When a C atom (in C4F5; bonded to 2 C, and to O of the surface) of reacted hexafluorobutadiene (split into C4F5 (on O) and F (on Hf)) on aminated monoclinic HfO2(001), with 3.8 bridging NH2 and 3.8 bridging OH per nm² (coverage 0.95 per nm²) is calculated with r²SCAN ΔSCF on r²SCAN+rVV10 geometries (remark: its lab check passed, but had no case like this; the surface is metastable, as it has a lower form; other products may be lower), the core-level C 1s binding energy (from the vacuum level of the adsorbate-free surface, calibrated to one measured line) is 291.09 eV.
We ran HSE06 ΔSCF on r²SCAN+rVV10 geometries on a C atom (bonded to H, 2 C and Y; one of 12 alike) of intact adsorbed Y(EtCp)3 on (101)-oriented α-cristobalite SiO₂ with a single-silanol surface concentration of 4.9 × 10¹⁴ cm⁻² (surface concentration Γ = 0.61 nm⁻²) (remark: its lab check passed, but had no case like this) and found that its core-level C 1s binding energy (from the vacuum level of the adsorbate-free surface, calibrated to one measured line) is 288.94 eV.
We ran RPBE ΔSCF on r²SCAN+rVV10 geometries on a C atom (in C2H5N; bonded to 3 H and N) of the adsorbed product of the step NMe2* → MeN=CH2* + H* (earlier: NMe2 is adsorbed alone) on clean Cu(111) (surface concentration Γ = 1.14 nm⁻²) (remark: its lab check passed, but had no case like this; the product may have lower forms) and found that its core-level C 1s binding energy (from the Fermi level, calibrated to one measured line) is 285.95 eV.
When a C atom (bonded to 2 H, C and Zn; one of 2 alike) of intact adsorbed ZnEt2 on (101̄0)-oriented β-Si₃N₄ with surface concentrations of 4.5 × 10¹⁴ NH₂/cm² and 4.5 × 10¹⁴ NH/cm² (surface concentration Γ = 0.76 nm⁻²) is calculated with r²SCAN ΔSCF on r²SCAN+rVV10 geometries (remark: its lab check passed, but had no case like this), the core-level C 1s binding energy (from the vacuum level of the adsorbate-free surface, calibrated to one measured line) is 287.65 eV.
When a C atom (bonded to 3 H and N; one of 4 alike) of intact adsorbed Hf(NEtMe)4 on clean Al(111) (surface concentration Γ = 0.69 nm⁻²) is calculated with PBEsol ΔSCF on r²SCAN+rVV10 geometries (remark: its lab check passed, but had no case like this), the core-level C 1s binding energy (from the Fermi level, calibrated to one measured line) is 285.73 eV.
We ran r²SCAN ΔSCF on r²SCAN+rVV10 geometries on a C atom (in C2H5; bonded to 3 H and C) of the adsorbed product of the step ZnEt2 → ZnEt* + Et* on clean rutile TiO₂(110) surface (surface concentration Γ = 0.87 nm⁻²) (remark: its lab check passed, but had no case like this; the product may have lower forms) and found that its core-level C 1s binding energy (from the vacuum level of the adsorbate-free surface, calibrated to one measured line) is 289.92 eV.
We ran HSE06 ΔSCF on r²SCAN+rVV10 geometries on a C atom (bonded to O and Co) of intact adsorbed CoCp(CO)2 on clean AlN(101̄0) (surface concentration Γ = 1.08 nm⁻²) (remark: its lab check passed, but had no case like this; less sure, as electrons probably drifted into a level that the hole pulls down) and found that its core-level C 1s binding energy (from the vacuum level of the adsorbate-free surface, calibrated to one measured line) is 292.34 eV.
When a C atom (bonded to H and 2 C; one of 5 alike) of intact adsorbed aniline on bare, unpassivated (11̄02) surface of the α polymorph of Al₂O₃ (surface concentration Γ = 0.82 nm⁻²) is calculated with HSE06 ΔSCF on r²SCAN+rVV10 geometries, the core-level C 1s binding energy (from the vacuum level of the adsorbate-free surface, calibrated to one measured line) is 290.29 eV.